{"compound": "Mo-Ni-Cu compound MoNi2Cu", "space_group": "P4/mmm", "system": "(110) facet, 5.5 Å thick", "method": "LDA", "work function Φ [eV]": 4.90}
{"compound": "Hf4C3 (hafnium carbide)", "space_group": "R-3m", "system": "(10-11) facet, 8.5 Å thick", "method": "PBEsol", "work function Φ [eV]": 4.36}